{"formula": "a-Ru₃₆Mo₅₄N₁₀", "case": "liquid-quenched", "xc": "r2SCAN on PBEsol geometries", "remark": "a learned potential made the glass", "approximate ruthenium share of the summed partial densities of states at the Fermi energy [%]": 43, "approximate molybdenum share of the summed partial densities of states at the Fermi energy [%]": 56, "approximate nitrogen share of the summed partial densities of states at the Fermi energy [%]": 1}
{"formula": "TiSi₂", "sg": "#70", "case": "Sb randomly substituted for Si, 18% of Si sites, equivalent to 11.9 per 100 total lattice sites", "xc": "r2SCAN on PBEsol geometries", "estimated relative weight of Ti states in the Fermi-level PDOS [%]": 81, "estimated relative weight of Si states in the Fermi-level PDOS [%]": 15, "estimated relative weight of Sb states in the Fermi-level PDOS [%]": 5}
{"formula": "Al₃Sc", "sg": "#221", "case": "Zr randomly substituted for Sc, 12% of Sc sites, equivalent to 2.9 per 100 total lattice sites", "xc": "r2SCAN on PBEsol geometries", "estimated relative weight of Sc states in the Fermi-level PDOS [%]": 64, "estimated relative weight of Al states in the Fermi-level PDOS [%]": 28, "estimated relative weight of Zr states in the Fermi-level PDOS [%]": 8}
{"formula": "Cu", "sg": "Fm-3m", "case": "randomly placed Zn atoms on Cu sites, 25.0 per 100 lattice sites", "xc": "r2SCAN on PBEsol geometries", "estimated relative weight of Cu states in the Fermi-level PDOS [%]": 83, "estimated relative weight of Zn states in the Fermi-level PDOS [%]": 17}
{"formula": "Ru", "sg": "P63/mmc", "case": "randomly placed In atoms on Ru sites, 12.0 per 100 lattice sites", "xc": "r2SCAN on PBEsol geometries", "estimated relative weight of Ru states in the Fermi-level PDOS [%]": 97, "estimated relative weight of In states in the Fermi-level PDOS [%]": 3}
{"formula": "NiAl", "sg": "#221", "case": "Ti randomly substituted for Al, 24% of Al sites, equivalent to 11.8 per 100 total lattice sites", "xc": "r2SCAN on PBEsol geometries", "estimated relative weight of Ni states in the Fermi-level PDOS [%]": 73, "estimated relative weight of Al states in the Fermi-level PDOS [%]": 4, "estimated relative weight of Ti states in the Fermi-level PDOS [%]": 23}